Relaxed structures from a DFT study of Ni(EtCp)2 adsorbed on Al/Ni-terminated NiAl(110) precovered with 1.8 CH3CH(CH2)CH3 per nm²

They can include metastable forms and reference structures, such as a clean host or a free molecule. Learned potentials proposed many of the starting structures, and made any amorphous part.

A slab (Al56C26H45Ni57, net moment 1.5 μB), relaxed in rev-vdW-DF2 with the first 56 atoms held:
184
Lattice="14.112 0 0 -4.704 11.6418 0 0 0 27.5" pbc="T T F"
Ni 0 0 6
Ni 7.056 0 6
Al 4.704 0.832 6
Al 11.76 0.832 6
Ni 2.352 1.663 6
Ni 9.408 1.663 6
Al 0 2.495 6
Al 7.056 2.495 6
Ni 4.704 3.326 6
Ni 11.76 3.326 6
Al 2.352 4.158 6
Al 9.408 4.158 6
Ni 0 4.989 6
Ni 7.056 4.989 6
Al -2.352 5.821 6
Al 4.704 5.821 6
Ni 2.352 6.652 6
Ni 9.408 6.652 6
Al 0 7.484 6
Al 7.056 7.484 6
Ni -2.352 8.316 6
Ni 4.704 8.316 6
Al 2.352 9.147 6
Al 9.408 9.147 6
Ni 0 9.979 6
Ni 7.056 9.979 6
Al -2.352 10.81 6
Al 4.704 10.81 6
Ni 3.528 0 8.037
Ni 10.584 0 8.037
Al 1.176 0.832 8.037
Al 8.232 0.832 8.037
Ni 5.88 1.663 8.037
Ni 12.936 1.663 8.037
Al 3.528 2.495 8.037
Al 10.584 2.495 8.037
Ni 1.176 3.326 8.037
Ni 8.232 3.326 8.037
Al -1.176 4.158 8.037
Al 5.88 4.158 8.037
Ni 3.528 4.989 8.037
Ni 10.584 4.989 8.037
Al 1.176 5.821 8.037
Al 8.232 5.821 8.037
Ni -1.176 6.652 8.037
Ni 5.88 6.652 8.037
Al 3.528 7.484 8.037
Al 10.584 7.484 8.037
Ni 1.176 8.316 8.037
Ni 8.232 8.316 8.037
Al -1.176 9.147 8.037
Al 5.88 9.147 8.037
Ni -3.528 9.979 8.037
Ni 3.528 9.979 8.037
Al 1.176 10.81 8.037
Al 8.232 10.81 8.037
Ni 14.104 0.001 10.023
Ni 2.334 1.659 10.011
Ni 9.415 1.667 10.019
Al 7.073 2.504 10.037
Ni 4.708 3.334 10.023
Ni 11.758 3.332 10.036
Al 2.342 4.143 10.044
Ni -0.027 4.99 10.033
Ni 7.067 4.999 10.044
Ni 9.393 6.638 10.011
Ni 2.371 6.655 10.044
Al 9.402 9.141 10.045
Ni 7.059 9.986 10.026
Al -2.353 10.8 10.043
Al 4.7 0.827 10.1
Al 11.754 0.834 10.056
Al -0.008 2.496 10.069
Al 9.412 4.157 10.066
Al -2.353 5.825 10.087
Al 4.719 5.813 10.062
Al -0.001 7.493 10.122
Al 7.063 7.491 10.05
Ni -2.329 8.319 10.101
Ni 4.704 8.313 10.07
Al 2.368 9.154 10.065
Al 4.702 10.817 10.07
Ni 2.32 11.623 10.138
Ni 0.024 9.971 10.253
Ni -3.565 9.99 11.947
Ni 10.607 0.009 11.996
Ni 12.913 1.647 11.974
Ni 5.935 1.781 11.954
Ni 1.17 3.305 11.989
Ni 8.23 3.344 11.99
Ni 3.525 4.948 11.956
Ni 10.566 4.976 12.002
Ni 5.92 6.67 11.977
Ni 1.299 8.303 11.998
Ni 8.228 8.318 11.981
Ni 3.583 10.01 12.014
Ni -1.291 11.629 11.965
Al 8.277 0.863 12.144
Al 3.522 2.479 12.143
Al 1.182 5.762 12.065
Ni -1.215 6.592 12.074
Al 10.512 7.464 12.101
Al 1.135 0.832 12.199
Al 10.574 2.499 12.176
Al -1.193 4.121 12.203
Al 5.879 4.206 12.196
Al 8.239 5.823 12.211
Al 3.595 7.408 12.178
Al 5.931 9.164 12.159
Al 8.234 10.807 12.176
Al -1.24 9.132 12.323
Al 1.145 10.919 12.407
C 2.824 8.434 13.841
H 3.163 9.5 13.929
H -0.941 6.971 13.984
H 1.727 8.495 14.035
C -1.169 8.071 14.121
H 5.959 1.629 14.287
C 0.786 11.156 14.426
H 10.81 7.949 14.52
H -0.318 11.107 14.475
H 11.33 0.624 14.639
H 2.5 5.74 14.64
H -0.257 8.438 14.629
H 4.457 7.277 14.748
H 8.088 0.367 14.851
H -2.659 10.317 14.853
C 3.462 7.663 15.045
H 1.153 10.296 15.014
C 5.955 0.833 15.067
H -0.064 4.956 15.143
C -2.369 8.17 15.084
C -0.221 3.883 15.22
C 0.803 2.891 15.315
H 1.875 3.077 15.289
C 12.63 3.22 15.325
H 11.653 3.702 15.314
H 8.325 10.612 15.42
C 0.171 1.621 15.475
C 12.862 1.813 15.495
C 2.602 6.471 15.461
H 0.685 0.67 15.601
C 7.379 0.735 15.614
C 11.803 0.762 15.634
H 3.972 1.437 15.74
C -2.523 9.577 15.659
H -2.244 6.105 15.776
H 1.592 6.806 15.756
H 4.305 9.472 15.934
H 7.745 1.715 15.961
C 7.603 11.051 16.128
C 4.983 1.298 16.157
C -2.266 7.123 16.197
C 3.671 8.619 16.224
H -1.627 9.863 16.236
H 6.77 10.34 16.223
H 10.996 1.139 16.286
H 3.053 5.945 16.318
H -3.396 9.632 16.33
H 7.42 0.029 16.461
H 5.306 2.254 16.603
H 2.707 9.02 16.578
H -1.343 7.27 16.785
H 10.988 7.187 16.887
H 4.914 0.548 16.964
Ni -0.354 2.904 17.125
H 4.157 8.101 17.066
H 8.1 11.135 17.108
H 10.325 3.168 17.374
C 10.138 3.028 18.449
H 9.155 2.55 18.562
H -1.787 4.925 18.611
H 0.906 5.057 18.557
H 11.204 1.153 18.688
C 0.316 4.159 18.722
C -1.109 4.087 18.755
H 1.878 2.554 18.916
C 0.829 2.839 18.911
H 10.078 4.025 18.91
C 12.621 2.722 18.957
C -0.282 1.957 19.054
C 11.23 2.177 19.099
H -0.229 0.88 19.195
H 11.007 2.066 20.176

A slab (Al56C26H45Ni57, net moment 1.5 μB), relaxed in rev-vdW-DF2 with the first 56 atoms held:
184
Lattice="14.112 0 0 -4.704 11.6418 0 0 0 27.5" pbc="T T F"
Ni 0 0 6
Ni 7.056 0 6
Al 4.704 0.832 6
Al 11.76 0.832 6
Ni 2.352 1.663 6
Ni 9.408 1.663 6
Al 0 2.495 6
Al 7.056 2.495 6
Ni 4.704 3.326 6
Ni 11.76 3.326 6
Al 2.352 4.158 6
Al 9.408 4.158 6
Ni 0 4.989 6
Ni 7.056 4.989 6
Al -2.352 5.821 6
Al 4.704 5.821 6
Ni 2.352 6.652 6
Ni 9.408 6.652 6
Al 0 7.484 6
Al 7.056 7.484 6
Ni -2.352 8.316 6
Ni 4.704 8.316 6
Al 2.352 9.147 6
Al 9.408 9.147 6
Ni 0 9.979 6
Ni 7.056 9.979 6
Al -2.352 10.81 6
Al 4.704 10.81 6
Ni 3.528 0 8.037
Ni 10.584 0 8.037
Al 1.176 0.832 8.037
Al 8.232 0.832 8.037
Ni 5.88 1.663 8.037
Ni 12.936 1.663 8.037
Al 3.528 2.495 8.037
Al 10.584 2.495 8.037
Ni 1.176 3.326 8.037
Ni 8.232 3.326 8.037
Al -1.176 4.158 8.037
Al 5.88 4.158 8.037
Ni 3.528 4.989 8.037
Ni 10.584 4.989 8.037
Al 1.176 5.821 8.037
Al 8.232 5.821 8.037
Ni -1.176 6.652 8.037
Ni 5.88 6.652 8.037
Al 3.528 7.484 8.037
Al 10.584 7.484 8.037
Ni 1.176 8.316 8.037
Ni 8.232 8.316 8.037
Al -1.176 9.147 8.037
Al 5.88 9.147 8.037
Ni -3.528 9.979 8.037
Ni 3.528 9.979 8.037
Al 1.176 10.81 8.037
Al 8.232 10.81 8.037
Ni 14.104 0.001 10.023
Ni 2.334 1.659 10.011
Ni 9.416 1.666 10.02
Al 7.074 2.503 10.037
Ni 4.709 3.334 10.023
Ni 11.758 3.331 10.036
Al 2.342 4.143 10.045
Ni -0.027 4.991 10.036
Ni 7.067 4.999 10.044
Ni 9.394 6.638 10.012
Ni 2.372 6.657 10.043
Al 7.064 7.491 10.05
Al 9.402 9.14 10.046
Ni 7.06 9.987 10.025
Al -2.355 10.8 10.042
Al 4.7 0.827 10.101
Al 11.754 0.834 10.057
Al -0.008 2.496 10.07
Al 9.412 4.156 10.067
Al -2.353 5.825 10.088
Al 4.72 5.813 10.062
Al -0.002 7.493 10.12
Ni -2.33 8.319 10.099
Ni 4.706 8.313 10.069
Al 2.37 9.156 10.063
Al 4.701 10.816 10.074
Ni 2.321 11.623 10.14
Ni 0.023 9.972 10.249
Ni -3.564 9.989 11.948
Ni 10.609 0.009 11.998
Ni 12.913 1.647 11.975
Ni 5.938 1.782 11.955
Ni 1.172 3.307 11.991
Ni 8.231 3.343 11.991
Ni 3.527 4.949 11.957
Ni 10.565 4.975 12.003
Ni 5.922 6.67 11.976
Ni 1.297 8.304 11.99
Ni 8.229 8.317 11.982
Ni 3.579 10.004 12.023
Ni -1.294 11.627 11.964
Al 8.278 0.861 12.146
Al 3.523 2.479 12.139
Al 1.186 5.764 12.065
Ni -1.212 6.593 12.076
Al 10.513 7.464 12.101
Al 1.134 0.832 12.199
Al 10.574 2.499 12.182
Al -1.194 4.12 12.201
Al 5.88 4.206 12.196
Al 8.239 5.823 12.211
Al 3.596 7.41 12.172
Al 5.933 9.164 12.155
Al 8.235 10.807 12.176
Al -1.241 9.13 12.317
Al 1.143 10.919 12.401
C 2.849 8.463 13.831
H 3.167 9.538 13.911
H -0.933 6.95 13.967
H 1.754 8.505 14.04
C -1.155 8.052 14.106
H 5.916 1.632 14.264
C 0.77 11.153 14.417
H 10.828 7.942 14.531
H -0.333 11.08 14.462
H -0.236 8.412 14.606
H 11.453 0.619 14.692
H 2.59 5.771 14.651
H 4.518 7.346 14.72
H 8.048 0.416 14.884
H -2.619 10.302 14.877
C 3.52 7.715 15.03
H 1.153 10.305 15.013
C 5.905 0.844 15.054
H 0.007 4.98 15.116
C -2.341 8.151 15.085
H 1.981 3.136 15.222
C -0.128 3.904 15.198
C 0.915 2.93 15.271
C 12.737 3.221 15.338
H 11.752 3.685 15.347
H 8.498 10.624 15.404
C 0.308 1.65 15.453
C 12.998 1.819 15.506
C 2.69 6.508 15.466
H 0.84 0.708 15.573
C 7.318 0.774 15.632
C 11.957 0.753 15.671
H 3.896 1.423 15.672
C -2.476 9.553 15.675
H -2.222 6.079 15.756
H 1.678 6.825 15.775
H 4.343 9.546 15.894
H 7.659 1.762 15.982
C 4.901 1.309 16.114
C 7.792 11.046 16.138
C -2.23 7.093 16.187
C 3.731 8.683 16.199
H -1.568 9.828 16.24
H 3.164 5.996 16.32
H 6.973 10.321 16.254
H 11.169 1.114 16.355
H -3.337 9.609 16.36
H 7.353 0.072 16.483
H 5.195 2.278 16.551
H 2.764 9.068 16.566
H -1.296 7.227 16.761
H 4.825 0.571 16.931
H 11.036 7.157 16.891
H 4.24 8.18 17.037
Ni -0.192 2.933 17.11
H 8.318 11.13 17.102
H 10.519 3.183 17.434
C 10.353 3.068 18.516
H 1.124 5.086 18.493
H -1.567 4.965 18.633
H 9.369 2.599 18.659
C 0.535 4.191 18.68
H 11.416 1.194 18.771
H 2.096 2.581 18.828
C -0.888 4.125 18.758
C 1.049 2.87 18.857
C -0.06 1.993 19.037
C 12.843 2.762 18.976
H 10.307 4.075 18.956
H -0.007 0.916 19.18
C 11.454 2.225 19.16
H 11.254 2.138 20.244

A slab (Al56C26H45Ni57, net moment 1.4 μB), relaxed in rev-vdW-DF2 with the first 56 atoms held:
184
Lattice="14.112 0 0 -4.704 11.6418 0 0 0 27.5" pbc="T T F"
Ni 0 0 6
Ni 7.056 0 6
Al 4.704 0.832 6
Al 11.76 0.832 6
Ni 2.352 1.663 6
Ni 9.408 1.663 6
Al 0 2.495 6
Al 7.056 2.495 6
Ni 4.704 3.326 6
Ni 11.76 3.326 6
Al 2.352 4.158 6
Al 9.408 4.158 6
Ni 0 4.989 6
Ni 7.056 4.989 6
Al -2.352 5.821 6
Al 4.704 5.821 6
Ni 2.352 6.652 6
Ni 9.408 6.652 6
Al 0 7.484 6
Al 7.056 7.484 6
Ni -2.352 8.316 6
Ni 4.704 8.316 6
Al 2.352 9.147 6
Al 9.408 9.147 6
Ni 0 9.979 6
Ni 7.056 9.979 6
Al -2.352 10.81 6
Al 4.704 10.81 6
Ni 3.528 0 8.037
Ni 10.584 0 8.037
Al 1.176 0.832 8.037
Al 8.232 0.832 8.037
Ni 5.88 1.663 8.037
Ni 12.936 1.663 8.037
Al 3.528 2.495 8.037
Al 10.584 2.495 8.037
Ni 1.176 3.326 8.037
Ni 8.232 3.326 8.037
Al -1.176 4.158 8.037
Al 5.88 4.158 8.037
Ni 3.528 4.989 8.037
Ni 10.584 4.989 8.037
Al 1.176 5.821 8.037
Al 8.232 5.821 8.037
Ni -1.176 6.652 8.037
Ni 5.88 6.652 8.037
Al 3.528 7.484 8.037
Al 10.584 7.484 8.037
Ni 1.176 8.316 8.037
Ni 8.232 8.316 8.037
Al -1.176 9.147 8.037
Al 5.88 9.147 8.037
Ni -3.528 9.979 8.037
Ni 3.528 9.979 8.037
Al 1.176 10.81 8.037
Al 8.232 10.81 8.037
Ni 2.376 1.666 10.009
Ni 9.414 1.654 10.017
Ni 0.003 4.965 10.018
Ni 7.051 4.985 10.042
Ni 2.353 6.639 10.007
Ni 9.401 6.649 10.025
Ni 4.718 8.298 10.046
Al 4.73 0.812 10.054
Al 11.789 0.84 10.069
Al 0.002 2.475 10.092
Al 7.064 2.489 10.06
Ni 4.709 3.306 10.053
Ni 11.777 3.317 10.063
Al 2.351 4.152 10.065
Al 9.412 4.156 10.062
Al 4.7 5.796 10.054
Al 11.755 5.811 10.051
Al 0.002 7.467 10.088
Al 7.062 7.476 10.053
Ni -2.314 8.324 10.108
Al 9.41 9.132 10.058
Al 2.386 9.153 10.1
Ni 0.001 9.942 10.104
Ni 7.058 9.997 10.121
Al -2.333 10.808 10.06
Al 4.69 10.778 10.065
Ni 2.38 11.616 10.071
Ni 9.395 11.619 10.081
Ni 10.534 0.044 11.897
Ni -3.515 9.968 11.945
Ni 5.886 1.658 11.992
Ni 1.198 3.315 11.992
Ni 8.223 3.351 11.993
Ni 3.529 4.954 11.997
Ni 10.596 4.998 11.995
Ni -1.219 6.596 11.969
Ni 5.88 6.624 11.96
Ni 1.213 8.299 11.965
Ni 8.215 8.309 11.991
Ni -1.133 11.628 11.972
Al 1.254 0.824 12.105
Al 8.221 0.881 12.148
Ni 12.956 1.666 12.083
Al 10.546 2.534 12.127
Al 3.514 7.43 12.105
Al 3.541 2.464 12.189
Al -1.157 4.154 12.193
Al 5.89 4.151 12.182
Al 1.166 5.805 12.163
Al 8.236 5.827 12.188
Al 10.543 7.477 12.155
Al 5.871 9.084 12.181
Ni 3.632 9.978 12.195
Al 1.218 10.805 12.171
Al 8.267 10.774 12.292
Al -1.171 9.152 12.479
H 12.658 1.43 13.906
C 12.64 0.297 14.003
C 4.623 9.69 14.06
H 5.736 9.606 14.191
H 11.607 0.124 14.362
H 4.455 10.716 14.432
H -1.329 7.501 14.453
H 3.802 7.714 14.511
C -1.076 8.58 14.452
H -1.411 11.317 14.744
H -4.169 11.432 14.665
H 7.912 3.281 14.757
H 3.145 5.1 14.84
H -0.021 8.633 14.776
H 1.991 9.446 14.792
H 2.666 2.434 14.959
C 3.641 2.912 15.032
C 3.89 4.322 14.993
C 4.006 8.67 15.044
H -2.991 9.402 15.004
H 8.492 9.445 15.09
C 8.944 11.585 15.123
C 5.284 4.528 15.232
H 7.437 0.89 15.303
C 4.885 2.26 15.311
H 5.783 5.494 15.284
H 5.023 1.187 15.41
C 5.908 3.254 15.442
C -1.977 9.33 15.442
H -0.006 2.016 15.639
C 2.683 9.181 15.606
C 7.368 3.028 15.692
C -1.463 10.747 15.689
H 5.936 7.938 15.772
C 8.538 10.281 15.809
C -0.342 1.089 16.133
C 7.72 1.601 16.098
H -0.445 10.711 16.12
H 1.197 4.55 16.168
C 4.99 8.338 16.172
H 2.193 8.422 16.238
H 2.85 10.082 16.221
H 8.802 1.5 16.265
H 7.542 10.388 16.272
H 7.725 3.749 16.448
H -2.108 11.302 16.392
H 12.795 1.294 16.608
H -2.508 7.554 16.601
H 9.252 10.008 16.602
C -2.089 8.559 16.764
H 5.227 9.243 16.756
H 0.379 0.84 16.93
Ni 4.372 3.548 16.935
H 0.122 5.773 16.879
H 4.565 7.591 16.863
H 7.199 1.3 17.021
C 0.831 4.967 17.119
H -1.092 8.44 17.224
H 2.463 6.35 17.472
H -2.732 9.086 17.489
H 0.271 4.175 17.637
C 1.98 5.497 17.979
H 1.977 2.509 18.174
C 3.034 4.486 18.328
C 2.882 3.064 18.407
C 4.395 4.781 18.679
H 4.837 5.776 18.706
C 4.132 2.493 18.791
H 4.338 1.432 18.909
H 1.567 5.909 18.918
C 5.07 3.557 18.962
H 6.115 3.452 19.242

A slab (Al56C26H45Ni57, net moment 1.6 μB), relaxed in rev-vdW-DF2 with the first 56 atoms held:
184
Lattice="14.112 0 0 -4.704 11.6418 0 0 0 27.5" pbc="T T F"
Ni 0 0 6
Ni 7.056 0 6
Al 4.704 0.832 6
Al 11.76 0.832 6
Ni 2.352 1.663 6
Ni 9.408 1.663 6
Al 0 2.495 6
Al 7.056 2.495 6
Ni 4.704 3.326 6
Ni 11.76 3.326 6
Al 2.352 4.158 6
Al 9.408 4.158 6
Ni 0 4.989 6
Ni 7.056 4.989 6
Al -2.352 5.821 6
Al 4.704 5.821 6
Ni 2.352 6.652 6
Ni 9.408 6.652 6
Al 0 7.484 6
Al 7.056 7.484 6
Ni -2.352 8.316 6
Ni 4.704 8.316 6
Al 2.352 9.147 6
Al 9.408 9.147 6
Ni 0 9.979 6
Ni 7.056 9.979 6
Al -2.352 10.81 6
Al 4.704 10.81 6
Ni 3.528 0 8.037
Ni 10.584 0 8.037
Al 1.176 0.832 8.037
Al 8.232 0.832 8.037
Ni 5.88 1.663 8.037
Ni 12.936 1.663 8.037
Al 3.528 2.495 8.037
Al 10.584 2.495 8.037
Ni 1.176 3.326 8.037
Ni 8.232 3.326 8.037
Al -1.176 4.158 8.037
Al 5.88 4.158 8.037
Ni 3.528 4.989 8.037
Ni 10.584 4.989 8.037
Al 1.176 5.821 8.037
Al 8.232 5.821 8.037
Ni -1.176 6.652 8.037
Ni 5.88 6.652 8.037
Al 3.528 7.484 8.037
Al 10.584 7.484 8.037
Ni 1.176 8.316 8.037
Ni 8.232 8.316 8.037
Al -1.176 9.147 8.037
Al 5.88 9.147 8.037
Ni -3.528 9.979 8.037
Ni 3.528 9.979 8.037
Al 1.176 10.81 8.037
Al 8.232 10.81 8.037
Ni 7.062 0.005 10.022
Al 4.717 0.844 10.041
Ni 2.353 1.666 10.022
Ni 9.405 1.664 10.032
Al -0.011 2.475 10.047
Ni 4.717 3.335 10.042
Ni 11.73 3.334 10.041
Ni 7.042 4.973 10.011
Al 7.046 7.479 10.044
Ni 4.709 8.322 10.029
Al 9.408 9.138 10.047
Al 2.367 9.165 10.04
Ni 7.05 9.978 10.03
Ni 9.39 11.637 10.015
Al 11.751 0.831 10.065
Al 7.059 2.493 10.063
Al 2.366 4.151 10.068
Al 9.41 4.164 10.095
Ni 0.027 4.992 10.065
Al -2.35 5.827 10.113
Al 4.709 5.828 10.052
Ni 2.348 6.649 10.078
Ni 9.421 6.654 10.08
Al 0.015 7.49 10.074
Ni -0.028 9.974 10.108
Al -2.359 10.798 10.101
Al 4.704 10.814 10.065
Ni -2.328 8.3 10.245
Ni 8.192 8.319 11.947
Ni 3.576 0.096 11.954
Ni 12.922 1.621 11.993
Ni 5.878 1.68 11.992
Ni 1.183 3.274 11.954
Ni 8.207 3.306 11.997
Ni 3.573 5.001 11.978
Ni -1.049 6.612 11.999
Ni 5.872 6.656 11.982
Ni 1.262 8.399 11.95
Ni -3.623 9.946 11.976
Ni 3.541 9.985 11.995
Ni 5.869 11.634 11.993
Al -1.154 4.066 12.074
Ni 10.585 4.939 12.094
Al 8.161 5.798 12.089
Al 1.169 0.809 12.155
Al 8.222 0.83 12.171
Al 3.53 2.528 12.193
Al 10.566 2.465 12.172
Al 5.886 4.159 12.213
Al 1.259 5.763 12.24
Al 3.57 7.5 12.167
Al 5.875 9.148 12.189
Al 8.205 10.798 12.197
Al 1.212 10.851 12.155
Al 10.505 7.442 12.279
Al -1.172 9.209 12.394
H 10.93 5.172 13.932
H -0.778 6.633 13.926
C 10.552 6.24 14.017
C 0.337 6.466 13.968
H 0.733 7.457 14.26
H 8.415 5.987 14.384
H -2.741 9.397 14.395
C -1.633 9.394 14.395
H -1.089 11.496 14.394
H -2.707 6.717 14.532
H 10.336 0.593 14.563
H 2.743 5.226 14.708
H 0.364 4.441 14.769
H 8.945 8.36 14.861
H 0.983 10.143 14.891
C 9.34 6.217 14.965
H -1.332 8.492 14.957
C 0.602 5.464 15.124
C -1.135 10.654 15.122
H 12.823 2.313 15.166
H 3.475 9.221 15.173
H 7.849 1.17 15.462
H 9.582 4.117 15.521
C 2.072 5.492 15.543
C 10.068 0.86 15.586
C 9.111 7.576 15.619
H 6.12 8.892 15.572
C 0.271 10.45 15.678
H -3.108 11.276 15.811
H 2.357 6.499 15.894
H 7.985 11.556 15.872
C 9.475 5.101 16.006
C 8.757 1.146 16.062
H 0.142 1.867 16.121
H -1.362 5.679 16.071
C 3.978 9.224 16.14
H 0.663 11.368 16.147
C 13.163 2.007 16.168
H 9.985 7.869 16.226
C -2.108 11.076 16.228
C -0.296 5.777 16.327
H 8.231 7.54 16.278
H 2.258 4.78 16.363
C 5.376 9.061 16.35
H 0.262 9.648 16.439
C 12.461 0.711 16.602
H 10.361 5.268 16.642
H 2.941 0.347 16.742
C 10.977 0.897 16.692
H 8.589 5.06 16.661
H -0.123 6.809 16.678
H 12.945 2.826 16.871
H -2.211 10.276 16.982
Ni 4.787 11.018 17.007
H -0.084 5.095 17.166
C 3.372 9.466 17.413
C 8.845 1.375 17.473
H 12.857 0.38 17.577
H 2.317 9.656 17.59
H 7.765 9.439 17.715
C 5.65 9.194 17.756
C 10.209 1.228 17.857
H 8.013 1.603 18.135
C 6.995 9.053 18.403
C 4.397 9.434 18.406
H 7.215 7.975 18.514
H 10.603 1.329 18.867
H 4.253 9.598 19.471
H 6.921 10.81 19.69
C 7.124 9.732 19.765
H 8.138 9.603 20.167
H 6.421 9.308 20.497

A slab (Al56C26H45Ni57, net moment 1.5 μB), relaxed in rev-vdW-DF2 with the first 56 atoms held:
184
Lattice="14.112 0 0 -4.704 11.6418 0 0 0 27.5" pbc="T T F"
Ni 0 0 6
Ni 7.056 0 6
Al 4.704 0.832 6
Al 11.76 0.832 6
Ni 2.352 1.663 6
Ni 9.408 1.663 6
Al 0 2.495 6
Al 7.056 2.495 6
Ni 4.704 3.326 6
Ni 11.76 3.326 6
Al 2.352 4.158 6
Al 9.408 4.158 6
Ni 0 4.989 6
Ni 7.056 4.989 6
Al -2.352 5.821 6
Al 4.704 5.821 6
Ni 2.352 6.652 6
Ni 9.408 6.652 6
Al 0 7.484 6
Al 7.056 7.484 6
Ni -2.352 8.316 6
Ni 4.704 8.316 6
Al 2.352 9.147 6
Al 9.408 9.147 6
Ni 0 9.979 6
Ni 7.056 9.979 6
Al -2.352 10.81 6
Al 4.704 10.81 6
Ni 3.528 0 8.037
Ni 10.584 0 8.037
Al 1.176 0.832 8.037
Al 8.232 0.832 8.037
Ni 5.88 1.663 8.037
Ni 12.936 1.663 8.037
Al 3.528 2.495 8.037
Al 10.584 2.495 8.037
Ni 1.176 3.326 8.037
Ni 8.232 3.326 8.037
Al -1.176 4.158 8.037
Al 5.88 4.158 8.037
Ni 3.528 4.989 8.037
Ni 10.584 4.989 8.037
Al 1.176 5.821 8.037
Al 8.232 5.821 8.037
Ni -1.176 6.652 8.037
Ni 5.88 6.652 8.037
Al 3.528 7.484 8.037
Al 10.584 7.484 8.037
Ni 1.176 8.316 8.037
Ni 8.232 8.316 8.037
Al -1.176 9.147 8.037
Al 5.88 9.147 8.037
Ni -3.528 9.979 8.037
Ni 3.528 9.979 8.037
Al 1.176 10.81 8.037
Al 8.232 10.81 8.037
Ni 2.344 1.659 10.011
Ni 9.423 1.675 10.015
Al 7.072 2.506 10.037
Ni 4.703 3.327 10.015
Ni 11.764 3.323 10.039
Al 2.343 4.138 10.046
Ni -0.017 4.967 10
Ni 7.062 5.002 10.037
Al 11.747 5.814 10.041
Ni 9.396 6.649 10.016
Al 9.406 9.137 10.045
Ni 7.064 9.981 10.037
Al 4.724 10.828 10.031
Ni 9.4 11.636 10.026
Al 4.704 0.816 10.084
Al 11.767 0.832 10.065
Al -0.005 2.482 10.068
Al 9.412 4.162 10.073
Al 4.713 5.817 10.067
Ni 2.376 6.645 10.061
Al 0.013 7.49 10.116
Al 7.057 7.492 10.06
Ni -2.315 8.322 10.114
Ni 4.694 8.316 10.071
Al 2.346 9.142 10.097
Al -2.341 10.796 10.063
Ni 2.325 11.628 10.104
Ni 0.019 9.958 10.321
Ni 5.916 1.746 11.94
Ni -3.575 9.973 11.947
Ni 3.625 10.062 11.928
Ni 3.476 0.003 11.971
Ni 10.599 0.005 11.988
Ni 12.928 1.648 12
Ni 1.181 3.287 11.985
Ni 8.225 3.344 11.995
Ni 3.516 4.948 11.951
Ni 10.607 4.978 11.995
Ni -1.232 6.562 11.96
Ni 5.906 6.656 11.989
Ni 8.239 8.317 11.986
Al 8.271 0.88 12.12
Al 1.143 5.74 12.08
Al 10.544 7.461 12.125
Ni 1.247 8.258 12.062
Al 1.159 0.82 12.166
Al 3.534 2.481 12.172
Al 10.583 2.491 12.172
Al -1.165 4.118 12.189
Al 5.872 4.18 12.158
Al 8.249 5.826 12.183
Al 3.579 7.438 12.237
Al 5.918 9.15 12.182
Al 8.228 10.808 12.203
Al -1.227 9.127 12.48
Al 1.215 10.899 12.454
C 2.554 8.039 13.959
H 1.453 8.287 13.952
H 3.017 8.988 14.273
H -1.329 7.551 14.503
C -1.353 8.659 14.491
C 1.079 11.102 14.501
H 6.354 5.973 14.639
H 3.277 6.059 14.594
H -2.443 11.219 14.645
H 0.014 11.374 14.599
H 6.697 1.402 14.684
H 3.87 11.317 14.659
H -3.481 8.915 14.795
H 0.784 6.073 14.906
C 2.788 6.946 15.048
H -0.412 8.98 14.968
H 1.19 10.114 14.977
H 10.62 2.818 15.17
H 5.683 3.602 15.155
C 9.975 3.694 15.22
C 10.407 5.053 15.237
H 11.437 5.397 15.189
C 6.622 0.475 15.289
C 8.551 3.684 15.333
C -2.541 9.147 15.336
H 7.926 2.798 15.369
C 8.088 5.036 15.439
C 9.247 5.879 15.376
H 9.239 6.965 15.454
C 6.67 5.495 15.591
C -2.513 10.655 15.588
C 3.329 11.601 15.578
C 1.478 6.463 15.671
H 4.677 7.848 15.676
C 5.693 4.378 15.938
H 4.667 4.762 16.022
H 8.643 0.71 16.107
C 3.728 7.506 16.119
H -3.423 10.988 16.113
H 0.964 7.287 16.194
H 3.277 10.704 16.219
H -1.643 10.925 16.209
H 6.628 6.304 16.34
H 4.937 1.283 16.432
H 1.663 5.651 16.393
C 5.924 0.827 16.61
H -2.596 7.32 16.553
H 3.26 8.367 16.623
C -2.571 8.411 16.684
H 5.959 3.888 16.887
H 3.956 6.75 16.887
Ni 9.4 4.573 17.084
H 6.525 1.53 17.212
H 1.067 11.557 17.212
H -3.45 8.706 17.283
H -1.668 8.656 17.27
H 8.062 7.353 18.244
H 6.034 5.834 18.525
H 11.718 3.81 18.601
H 9.54 2.2 18.711
C 10.687 4.133 18.726
C 9.541 3.285 18.785
C 10.237 5.483 18.834
H 10.866 6.37 18.806
C 8.388 4.116 18.934
H 7.362 3.765 18.998
C 8.81 5.483 18.969
C 7.947 6.702 19.129
C 6.466 6.403 19.36
H 5.893 7.335 19.459
H 8.337 7.293 19.977
H 6.319 5.816 20.279
